First-principles data

DFT-HSE06 gives TlCu3S2 (thallium copper sulfide) in P-3m1, no. 164 a calculated minimum direct band gap of 1.71 eV.
DFT-HSE06 predicts that Na3AuPo2 in R-3c, no. 167 has a calculated minimum direct band gap of 2.20 eV.
When Th2N2Te (I4/mmm) is measured, the density is 9.44 g/cm³ (U2N2Sb type, X-ray density, X-ray diffraction). DFT-HSE06 gives Th2N2Te in I4/mmm, no. 139 a calculated minimum direct band gap of 2.40 eV, a crystal density of 9.38 g/cc and a decomposition energy (negative if stable) of -368 meV per atom.
DFT-HSE06 predicts that ordered CuIn0.4Al0.6O2 in P-1, no. 2 has a calculated minimum direct band gap of 2.75 eV.
HSE06+D3 predicts that ZrS2Cl2 in P-1, no. 2 has a calculated minimum direct band gap of 2.42 eV, a crystal density of 3.31 g/cc and a decomposition energy (negative if stable) of -2 meV per atom.
DFT-HSE06 predicts that Cs2ZnCl4 in P21/m has a calculated minimum direct band gap of 6.03 eV.
DFT-r2SCAN gives K2MoO4 in C2/m a calculated minimum direct band gap of 4.94 eV.
r2SCAN+D4 predicts that titanium nitride fluoride in Pmmn, no. 59 has a calculated minimum direct band gap of 0.93 eV.
DFT-HSE06 predicts that KCuS (potassium copper sulfide) in Pnma, no. 62 has a calculated minimum direct band gap of 3.00 eV.
DFT-HSE06 predicts that BaOsO5 (barium osmium oxide) in P4, no. 75 has a calculated minimum direct band gap of 2.46 eV.
DFT-HSE06 gives KPtBr3 (potassium platinum bromide) in P21/c, no. 14 a calculated minimum direct band gap of 2.81 eV.
Experimentally, CuInS2 (I-42d) has a band gap of 1.55 eV (chalcopyrite) and a density of 4.75 g/cm³ (chalcopyrite). DFT-HSE06 predicts that roquesite (copper indium sulfide) has a calculated minimum direct band gap of 1.29 eV, a crystal density of 4.67 g/cc and a decomposition energy (negative if stable) of -80 meV per atom.